vertical BiOBr/GaS heterostructure of monolayers by HSE06 with r²SCAN's spin-orbit shift → theoretical band gap of GaS 3.297 eV, theoretical band gap of BiOBr 3.083 eV